Simulation summary

With LDA, we obtain for Pca2₁ HfO2 with 3.12% Ba on cation sites, compensated by vacancies on 1.56% of O sites ((111) growth plane, +3% biaxial strain, disorder represented by a single quasi-random Hf31BaO63 supercell) (remark: not checked against measurements) a mean static permittivity (at fixed strain) of 25.3, a static permittivity normal to the film (at fixed strain) of 22.8, a mean optical permittivity of 5.11, a static permittivity along the long axis a (at fixed strain) of 21.7, a static permittivity along b (at fixed strain) of 27.1 and a static permittivity along the polar axis c (at fixed strain) of 27.0.

Calculations on ZrO2 in the monoclinic P21/c phase with cation-site fractions of 3.12% Y and 3.12% Ga and a compensating O-site vacancy fraction of 1.56% (σ = 0, single SQS configuration, Zr30YGaO63) with HSE06 yield a mean static permittivity (at fixed strain) of 19.2, a lowest principal static permittivity (at fixed strain) of 16.8, a middle principal static permittivity (at fixed strain) of 19.6 and a highest principal static permittivity (at fixed strain) of 21.0.

Calculations on rutile TiO2 ((100) film strained 50% of the way to the lattice of RuO2, space group Pnn2, the ideal rutile cell's axes, single domain at 0 K and fixed strain) with PBEsol (remark: the same calculation in r2SCAN+rVV10 missed its lab check; functionals disagree on how polar it is; the cell is polar, so this may be a frozen ferroelectric's response; undoped rutile TiO2 comes out much too soft) yield a mean static permittivity of 167, a static permittivity normal to the film of 183, a static permittivity along a of 183, a static permittivity along b of 162 and a static permittivity along c of 157.

Calculations on HfO2:Sn (Pca2₁, Sn on 6.25% of cation sites) ((001) growth plane, -2% biaxial strain, disorder represented by a single quasi-random Hf30Sn2O64 supercell) with PBEsol (remark: not checked against measurements) yield a mean static permittivity (at fixed strain) of 20.5, a static permittivity normal to the film (at fixed strain) of 21.4, a mean optical permittivity of 5.15, a static permittivity along the long axis a (at fixed strain) of 18.3, a static permittivity along b (at fixed strain) of 21.9 and a static permittivity along the polar axis c (at fixed strain) of 21.4.

Calculations on monoclinic (P21/c) ZrO2 with Ga on 6.25% of the cation sites and compensating vacancies on 1.56% of the O sites (clamped to the polar phase's (001) plane at +3% biaxial strain, in its own lowest orientation, one quasi-random Zr30Ga2O63 cell) with r2SCAN (remark: not checked against measurements) yield a mean static permittivity (at fixed strain) of 20.1, a static permittivity normal to the film (at fixed strain, with its long axis in the film's plane and its twofold axis in the film's plane) of 21.9, a mean optical permittivity of 4.76, a lowest principal static permittivity (at fixed strain) of 17.1, a middle principal static permittivity (at fixed strain) of 20.7 and a highest principal static permittivity (at fixed strain) of 22.3.

With r2SCAN, we obtain for tetragonal (P42/nmc) ZrO2 with Ti on 6.25% of the cation sites (clamped to the polar phase's (111) plane at +3% biaxial strain, in its own lowest orientation, one quasi-random Zr30Ti2O64 cell) (remark: the same calculation in r2SCAN+rVV10 missed its lab check; the tetragonal cell is distorted, and is tetragonal only on average) a mean static permittivity (at fixed strain) of 61.5, a static permittivity normal to the film (at fixed strain, with its fourfold axis at about 55° to the film's normal) of 32.4, a lowest principal static permittivity (at fixed strain) of 18.6, a middle principal static permittivity (at fixed strain) of 38.1 and a highest principal static permittivity (at fixed strain) of 127.9.

Calculations on aluminum-doped HfO2, monoclinic P21/c polymorph, 6.25% cation-site substitution, 1.56% of O sites vacant as compensation (epitaxially strained to the (001) plane of the polar phase at -2% biaxial strain, in its own lowest-energy orientation, single Hf30Al2O63 SQS) with r²SCAN+rVV10 (remark: not checked against measurements) yield a mean static permittivity (at fixed strain) of 17.1, a static permittivity normal to the film (at fixed strain, with its long axis along the film's normal and its twofold axis in the film's plane) of 15.2, a mean optical permittivity of 4.53, a lowest principal static permittivity (at fixed strain) of 14.2, a middle principal static permittivity (at fixed strain) of 17.8 and a highest principal static permittivity (at fixed strain) of 19.4.

Calculations on polar orthorhombic HfO2 containing Si on 6.25% of cation sites and uncompensated V_O on 1.56% of O sites (σ = 0, single SQS configuration, Hf30Si2O63) with HSE06 (remark: not checked against measurements) yield a mean static permittivity (at fixed strain) of 22.5, a mean optical permittivity of 4.48, a static permittivity along the long axis a (at fixed strain) of 18.4, a static permittivity along b (at fixed strain) of 24.5 and a static permittivity along the polar axis c (at fixed strain) of 24.5.

With LDA, we obtain for Hf0.5Zr0.5O2 in the monoclinic P21/c phase with cation-site fractions of 12.5% Gd and 6.25% Ce and a compensating O-site vacancy fraction of 3.12% (σ = 0, single SQS configuration, Hf13Zr13Gd4Ce2O62) a mean static permittivity (at fixed strain) of 19.2, a lowest principal static permittivity (at fixed strain) of 16.9, a middle principal static permittivity (at fixed strain) of 19.6 and a highest principal static permittivity (at fixed strain) of 21.1.

Calculations on tetragonal (P42/nmc) HfO2 with La on 6.25% of the cation sites and compensating vacancies on 1.56% of the O sites (clamped to the polar phase's (001) plane at -2% biaxial strain, in its own lowest orientation, one quasi-random Hf30La2O63 cell) with PBEsol (remark: the same calculation in r2SCAN+rVV10 missed its lab check; the tetragonal cell is distorted, and is tetragonal only on average) yield a mean static permittivity (at fixed strain) of 31.4, a static permittivity normal to the film (at fixed strain, with its fourfold axis along the film's normal) of 23.9, a lowest principal static permittivity (at fixed strain) of 23.9, a middle principal static permittivity (at fixed strain) of 30.1 and a highest principal static permittivity (at fixed strain) of 40.2.

With r2SCAN, we obtain for Ce-doped tetragonal ZrO2 (P42/nmc) with 12.5% of the cation sites substituted (epitaxially strained to the (111) plane of the polar phase at -2% biaxial strain, in its own lowest-energy orientation, single Zr28Ce4O64 SQS) (remark: the same calculation in r2SCAN+rVV10 missed its lab check) a mean static permittivity (at fixed strain) of 48.6, a static permittivity normal to the film (at fixed strain, with its fourfold axis at about 55° to the film's normal) of 64.5, a lowest principal static permittivity (at fixed strain) of 20.0, a middle principal static permittivity (at fixed strain) of 42.7 and a highest principal static permittivity (at fixed strain) of 83.0.

Calculations on neodymium-doped HfO2, monoclinic P21/c polymorph, 12.5% cation-site substitution, 3.12% of O sites vacant as compensation (σ = 0, single SQS configuration, Hf28Nd4O62) with HSE06 yield a mean static permittivity (at fixed strain) of 17.6, a lowest principal static permittivity (at fixed strain) of 15.3, a middle principal static permittivity (at fixed strain) of 17.9 and a highest principal static permittivity (at fixed strain) of 19.5.

Calculations on the perovskite modification of BaSnO3 (pseudomorphic (001) layer, in-plane strain ε_xx = ε_yy = -2%, I4/mcm, pseudocubic axes b ≥ a, one domain, constant-strain conditions at 0 K) with PBEsol (remark: not checked against measurements) yield a mean static permittivity of 18.7, a static permittivity normal to the film of 22.0, a static permittivity along a of 17.1, a static permittivity along b of 17.1 and a static permittivity along c of 22.0.

With PBEsol, we obtain for Ga-doped rutile TiO2 with 2 Ga replacing Ti and 1 O vacancy per 16 formula units (lowest-energy config. found, zero-stress cell, s.g. Cm, ideal-rutile axes a ≤ b, monodomain, const. strain, 0 K) (remark: the same calculation in r2SCAN+rVV10 missed its lab check; functionals disagree on how polar it is; the cell is polar, so this may be a frozen ferroelectric's response; undoped rutile TiO2 comes out much too soft) a mean static permittivity of 183, a static permittivity along a of 155, a static permittivity along b of 155 and a static permittivity along c of 241.

With r2SCAN, we obtain for Pca2₁ Hf0.5Zr0.5O2 with 3.12% Sr on cation sites, compensated by vacancies on 1.56% of O sites (σ = 0, single SQS configuration, Zr16Hf15SrO63) a mean static permittivity (at fixed strain) of 23.9, a static permittivity along the long axis a (at fixed strain) of 20.8, a static permittivity along b (at fixed strain) of 25.3 and a static permittivity along the polar axis c (at fixed strain) of 25.6.

Calculations on tetragonal (P42/nmc) ZrO2 with N on 6.25% of the anion sites and compensating vacancies on 3.12% of the O sites (stress-free, Zr32O58N4 cell) with LDA (remark: the same calculation in r2SCAN+rVV10 missed its lab check) yield a mean static permittivity (at fixed strain) of 37.5, a lowest principal static permittivity (at fixed strain) of 23.5, a middle principal static permittivity (at fixed strain) of 41.2 and a highest principal static permittivity (at fixed strain) of 47.7.

Calculations on TiO2:Al,Ta (rutile, 4 Al_Ti + 4 Ta_Ti in 8 f.u.) (lowest arrangement found, stress-free, space group P-421m, the ideal rutile cell's axes a ≤ b, single domain at 0 K and fixed strain) with LDA (remark: the same calculation in r2SCAN+rVV10 missed its lab check; undoped rutile TiO2 comes out much too soft) yield a mean static permittivity of 26.6, a static permittivity along a of 30.9, a static permittivity along b of 30.9 and a static permittivity along c of 18.0.

With PBEsol, we obtain for Zr-doped tetragonal HfO2 (P42/nmc, 25% cation substitution) with dopants sequentially filling adjacent cation planes perpendicular to the a axis of the polar phase (supercell of Hf24Zr8O64, σ_ij = 0 for all components) (remark: the same calculation in r2SCAN+rVV10 missed its lab check; functionals disagree widely) a mean static permittivity (at fixed strain) of 76.6, a lowest principal static permittivity (at fixed strain) of 18.3, a middle principal static permittivity (at fixed strain) of 103.3 and a highest principal static permittivity (at fixed strain) of 108.1.

With HSE06, we obtain for Al,Ga-codoped polar orthorhombic (Pca2_1) ZrO2 with Al on 6.25% and Ga on 6.25% of the cation sites and compensating vacancies on 3.12% of the O sites (σ = 0, single SQS configuration, Zr28Al2Ga2O62) (remark: the polar phase is strongly distorted) a mean static permittivity (at fixed strain) of 26.8, a static permittivity along the long axis a (at fixed strain) of 20.3, a static permittivity along b (at fixed strain) of 28.2 and a static permittivity along the polar axis c (at fixed strain) of 31.9.

With r²SCAN+rVV10 with PBEsol's Born charges and ε∞, we obtain for La-doped anatase TiO2 with 4 La substituting for Ti and 2 oxygen vacancies per 8 formula units (lowest in energy of the arrangements tried, relaxed to σ_ij = 0, P21/c space group, ideal anatase frame with a ≤ b, one domain, fixed-strain response at 0 K) (remark: this method missed its lab check; the anatase cell is probably only metastable; the anatase cell is partly reconstructed) a mean static permittivity of 13.5, a static permittivity along a of 12.6, a static permittivity along b of 15.2 and a static permittivity along c of 12.8.

With LDA, we obtain for rutile TiO2 ((101) film at +3% biaxial strain, space group P1, the ideal rutile cell's axes, single domain at 0 K and fixed strain) (remark: the same calculation in r2SCAN+rVV10 missed its lab check; undoped rutile TiO2 comes out much too soft) a mean static permittivity of 289, a static permittivity normal to the film of 254, a static permittivity along a of 196, a static permittivity along b of 174 and a static permittivity along c of 496.

Calculations on Gd-doped rutile TiO2 with 2 Gd replacing Ti and 1 O vacancy per 16 formula units (lowest-energy ordering found, stress-free lattice, symmetry P1, ideal rutile axes chosen so that a ≤ b, single domain, mechanically clamped response at 0 K) with LDA (remark: the same calculation in r2SCAN+rVV10 missed its lab check; the rutile cell is partly reconstructed; the rutile cell can't hold a distortion that may lower it; the cell is polar, so this may be a frozen ferroelectric's response; undoped rutile TiO2 comes out much too soft) yield a mean static permittivity of 87.8, a static permittivity along a of 61.7, a static permittivity along b of 53.7 and a static permittivity along c of 148.

Calculations on polar orthorhombic (Pca21) HfO2 with Si on 9.38% of the cation sites (stress-free, one quasi-random Hf29Si3O64 cell) with r²SCAN+rVV10 (remark: the polar phase is strongly distorted; the cell is held, and may deform if free) yield a mean static permittivity (at fixed strain) of 29.1, a static permittivity along the long axis a (at fixed strain) of 18.3, a static permittivity along b (at fixed strain) of 29.5 and a static permittivity along the polar axis c (at fixed strain) of 39.3.

Calculations on rutile TiO2 with 2 Al for Ti and 1 O vacancy in 8 formula units (lowest arrangement found, (101) film at -1% biaxial strain, space group P1, the ideal rutile cell's axes, single domain at 0 K and fixed strain) with LDA (remark: the same calculation in r2SCAN+rVV10 missed its lab check; undoped rutile TiO2 comes out much too soft) yield a mean static permittivity of 42.8, a static permittivity normal to the film of 57.7, a static permittivity along a of 33.0, a static permittivity along b of 32.5 and a static permittivity along c of 62.7.

With PBEsol, we obtain for m-ZrO2 (P21/c) (pinned to the (011) surface mesh of the polar phase at +2% biaxial strain, own lowest-energy film orientation) (remark: not checked against measurements) a mean static permittivity (at fixed strain) of 23.0, a static permittivity normal to the film (at fixed strain, with its long axis at about 45° to the film's normal, its twofold axis in the film's plane and the normal within its obtuse angle) of 24.2, a mean optical permittivity of 5.56, a lowest principal static permittivity (at fixed strain) of 20.4, a middle principal static permittivity (at fixed strain) of 23.7 and a highest principal static permittivity (at fixed strain) of 24.9.

Calculations on the tetragonal (P42/nmc) phase of ZrO2 doped with Ba on 6.25% of cation sites, with 3.12% of the O sites vacant for charge compensation (epitaxially strained to the (111) plane of the polar phase at +2% biaxial strain, in its own lowest-energy orientation, single Zr30Ba2O62 SQS) with PBEsol (remark: the same calculation in r2SCAN+rVV10 missed its lab check; the tetragonal cell is distorted, and is tetragonal only on average) yield a mean static permittivity (at fixed strain) of 37.9, a static permittivity normal to the film (at fixed strain, with its fourfold axis at about 55° to the film's normal) of 29.3, a lowest principal static permittivity (at fixed strain) of 27.5, a middle principal static permittivity (at fixed strain) of 35.5 and a highest principal static permittivity (at fixed strain) of 50.8.

Calculations on Pca2₁ Hf0.5Zr0.5O2 with 6.25% Zn on cation sites, compensated by vacancies on 3.12% of O sites (σ = 0, single SQS configuration, Hf15Zr15Zn2O62) with PBEsol yield a mean static permittivity (at fixed strain) of 24.6, a static permittivity along the long axis a (at fixed strain) of 21.4, a static permittivity along b (at fixed strain) of 25.7 and a static permittivity along the polar axis c (at fixed strain) of 26.8.

With PBEsol, we obtain for ZrO2:Si (Pca2₁, Si on 6.25% of cation sites) (σ = 0, single SQS configuration, Zr30Si2O64) a mean static permittivity (at fixed strain) of 27.9, a static permittivity along the long axis a (at fixed strain) of 20.8, a static permittivity along b (at fixed strain) of 30.5 and a static permittivity along the polar axis c (at fixed strain) of 32.2.

With r2SCAN, we obtain for the tetragonal (P42/nmc) phase of HfO2 doped with Y on 6.25% of cation sites, with 1.56% of the O sites vacant for charge compensation (epitaxially strained to the (111) plane of the polar phase at +1% biaxial strain, in its own lowest-energy orientation, single Hf30Y2O63 SQS) (remark: the same calculation in r2SCAN+rVV10 missed its lab check; the tetragonal cell is distorted, and is tetragonal only on average) a mean static permittivity (at fixed strain) of 44.0, a static permittivity normal to the film (at fixed strain, with its fourfold axis at about 55° to the film's normal) of 31.1, a lowest principal static permittivity (at fixed strain) of 19.3, a middle principal static permittivity (at fixed strain) of 36.7 and a highest principal static permittivity (at fixed strain) of 76.2.

With r²SCAN+rVV10, we obtain for the tetragonal (P42/nmc) phase of ZrO2 doped with Y on 6.25% of cation sites, with 1.56% of the O sites vacant for charge compensation (epitaxially strained to the (111) plane of the polar phase at +1% biaxial strain, in its own lowest-energy orientation, single Zr30Y2O63 SQS) (remark: this method missed its lab check) a mean static permittivity (at fixed strain) of 44.0, a static permittivity normal to the film (at fixed strain, with its fourfold axis at about 55° to the film's normal) of 32.2, a lowest principal static permittivity (at fixed strain) of 20.1, a middle principal static permittivity (at fixed strain) of 41.0 and a highest principal static permittivity (at fixed strain) of 70.8.

Calculations on yttrium-doped Hf0.5Zr0.5O2, monoclinic P21/c polymorph, 12.5% cation-site substitution, 3.12% of O sites vacant as compensation (σ = 0, single SQS configuration, Hf14Zr14Y4O62) with HSE06 yield a mean static permittivity (at fixed strain) of 17.8, a lowest principal static permittivity (at fixed strain) of 15.6, a middle principal static permittivity (at fixed strain) of 18.2 and a highest principal static permittivity (at fixed strain) of 19.7.

With LDA, we obtain for the tetragonal (P42/nmc) phase of Hf0.25Zr0.75O2 doped with Y on 12.5% of cation sites, with 3.12% of the O sites vacant for charge compensation (σ = 0, single SQS configuration, Zr21Hf7Y4O62) (remark: the same calculation in r2SCAN+rVV10 missed its lab check) a mean static permittivity (at fixed strain) of 32.6, a lowest principal static permittivity (at fixed strain) of 27.0, a middle principal static permittivity (at fixed strain) of 34.3 and a highest principal static permittivity (at fixed strain) of 36.4.